{"formula": "SnSSe (Se-Sn-S from the bottom) on SnS2 bilayer in AbC AbC stacking", "case": "stacking listed bottom to top, anions in uppercase, layers strained to a common in-plane lattice constant", "xc": "HSE06 on r2SCAN+rVV10 geometries", "remark": "not checked against measurements", "valence band edge Ev at the zone centre relative to the vacuum above the top surface [eV]": -6.779, "fraction of the VBM probability density in layer 1 from the bottom [%]": 0.00, "fraction of the VBM probability density in layer 2 from the bottom [%]": 100, "E_CBM(M) − E_vac (top side) [eV]": -5.278, "wavefunction weight on layer 1 from the bottom at the conduction band edge Ec [%]": 88, "wavefunction weight on layer 2 from the bottom at the conduction band edge Ec [%]": 12}
{"formula": "gas-phase activation of H2S by Rh(Me-amd)(CO)2 to give the oxidative addition product RhH(Me-amd)(SH)(CO)2", "case": "Me-amd: N,N'-dimethylacetamidinate", "xc": "transition-state theory with Eckart tunneling on ωB97M-V//ωB97X-D3(BJ)", "remark": "this method missed its lab check on rates; may be far slower at low pressure", "common logarithm of the limiting high-pressure reaction probability per collision at 100 °C": -14.8, "common logarithm of the limiting high-pressure reaction probability per collision at 200 °C": -12.6, "common logarithm of the limiting high-pressure reaction probability per collision at 300 °C": -11.2, "common logarithm of the limiting high-pressure reaction probability per collision at 400 °C": -10.1}
{"formula": "cubic Sc2O3", "sg": "Ia-3", "case": "interstitial Pd", "xc": "hybrid DFT (HSE06)", "nearest-neighbor Pd-O distance (charge state +4) [Å]": 1.99, "nearest-neighbor Pd-O distance (charge state +3) [Å]": 2.02, "nearest-neighbor Pd-O distance (charge state +2) [Å]": 2.17, "nearest-neighbor Pd-O distance (charge state +1) [Å]": 2.17, "nearest-neighbor Pd-O distance (charge state 0) [Å]": 2.15}
{"formula": "amorphous In-Ga-Zn oxide (In:Ga:Zn = 3:2:1)", "case": "Ga atom (neighbours O at 1.80, 1.81, 1.82 and 1.84 Å; nearest metal Zn at 3.01 Å; 3.75 Å from the defect) at an O vacancy (charge +2; the missing O was bonded to 1 In and 2 Ga; nearest metals In at 2.2 Å, Ga at 2.4 Å, Ga at 3.2 Å, In at 3.7 Å and Ga at 3.8 Å)", "xc": "r2SCAN ΔSCF", "remark": "not checked against measurements; a learned potential made the glass; without the cell's charged background, about 0.2 eV higher per unit of positive charge", "Ga 2p binding energy relative to the average for gallium in the defect-free film [eV]": -0.08}
{"formula": "tetragonal PbZr0.5Ti0.5O3(001) thin film (space group P4mm) with aluminum (001) top and bottom electrodes shorted together", "case": "16 cation planes thick, ending in (Zr,Ti)O2 below and PbO above, ordered alloy, fcc Al strained to fit the film, abrupt single-domain model, polarized toward the top interface, planes counted from the interface that the polarization points away from", "xc": "r2SCAN+rVV10", "remark": "not checked against measurements; an electrode reconstructed", "Fermi-level density of states of cation layer 13 [per eV per cation]": 0.00084, "Fermi-level density of states of cation layer 14 [per eV per cation]": 0.0024, "Fermi-level density of states of cation layer 15 [per eV per cation]": 0.022, "Fermi-level density of states of cation layer 16 [per eV per cation]": 0.17}
{"formula": "β-Ga2O3", "sg": "C2/m", "case": "Mg on Ga's site next to interstitial Ga, charge 0, on the Ga site with 6 O at 1.94 to 2.08 Å, atom: Ga with 3 O at 1.79 to 1.94 Å, 1 Ga at 2.22 Å and 1 Mg at 2.56 Å, part of the defect", "xc": "PBEsol ΔSCF on r2SCAN geometries", "remark": "such values missed their lab check, which had only other elements", "Ga 2p core-level binding energy shift relative to the average over Ga sites in the perfect crystal [eV]": -0.50}
{"formula": "diffusion of the pair of substitutional S and a vacancy on Al sites along the (112)[1-10] symmetric tilt grain boundary in θ-CuAl2", "xc": "DFT (r2SCAN)", "remark": "not checked against measurements; the defect's lowest form includes an antisite, and might come apart", "E_seg relative to the same defect in bulk CuAl2 (negative = bound) [eV]": -0.98}
{"formula": "amorphous 1:3:6 indium-gallium-zinc oxide", "case": "O atom (bonded to 4 Zn; 2.91 Å from the defect) at an O vacancy holding two H (charge 0; as two H on metals; the missing O was bonded to 1 Ga and 3 Zn; nearest metals Ga at 1.6 Å, Zn at 2.1 Å, Zn at 2.2 Å, Zn at 2.7 Å and Zn at 3.4 Å)", "xc": "DFT (r2SCAN)", "remark": "such values missed their lab check; a learned potential made the glass", "NQCC C_Q for ¹⁷O [MHz]": -1.30, "EFG tensor asymmetry": 0.45}